Task: estimate the rev-vdW-DF2 result for CHCHCCH(O)CH2CH2CC(ads) → CCHCCH(O)CH2CH2CC(ads) + H(ads) on the Ir(100) surface.
Answer: C-H distance in the transition state (breaking bond) 1.49 Å, magnitude of the transition state's imaginary frequency (rigid slab) 813 cm-1, net Bader charge on the adsorbate in the transition state -1.27 e and zero-point correction to the forward barrier -0.14 eV

Task: estimate the rev-vdW-DF2 result for the surface reaction CH3OH_ads → CH2OH_ads + H_ads on Ru(0001) with 5.9 × 10¹⁴ cm⁻² of preadsorbed CO (1.02 nm² cell).
Answer: C-H distance in the transition state (breaking bond) 1.47 Å, magnitude of the transition state's imaginary frequency (rigid slab) 808 cm-1, net Bader charge on the adsorbate in the transition state 0.01 e and zero-point correction to the forward barrier -0.14 eV

Task: estimate the rev-vdW-DF2 result for the reaction Rh(MeCp)(chd)* → Rh(cyclo[CH2CHCHCHCHCH])(MeCp)* + H* on Rh(211) precovered with 7.3 CO per nm² (1.78 nm² cell, chd: 1,3-cyclohexadiene) (remark: the barrier may be too low, as DFT didn't follow the whole path).
Answer: C-H distance in the transition state (breaking bond) 1.65 Å, magnitude of the transition state's imaginary frequency (rigid slab) 769 cm-1, net Bader charge on the adsorbate in the transition state 0.73 e and zero-point correction to the forward barrier -0.18 eV